Calculated properties

When KSbS2 (P-3m1) is calculated with DFT-PBEsol, the atomic volume is 26 Å³ per atom.